Compound; Space group; Functional; Result
monoclinic AuAg2RbS2; C2/m; r2SCAN+rVV10; "Au–S nearest-neighbor distance 2.33 angstrom; Ag–S nearest-neighbor distance 2.40 angstrom; Rb–S nearest-neighbor distance 3.50 angstrom"
TiPtCu; Cmcm; r2SCAN; "average volume of titanium atoms by Bader partitioning 9.3 Å3; average volume of platinum atoms by Bader partitioning 20.5 Å3; average volume of copper atoms by Bader partitioning 12.7 Å3"
AgZnAl2; P2/m; r2SCAN; "reflectivity for light of wavelength 450 nm 76 %; reflectivity for light of wavelength 550 nm 74 %; reflectivity for light of wavelength 633 nm 80 %; reflectivity for light of wavelength 650 nm 80 %"
alpha-Ti3SiC2; -; r2SCAN; "CIE 1976 lightness 77; CIE 1976 a* coordinate 0.00; b* value 2; CIELAB chroma C* 2"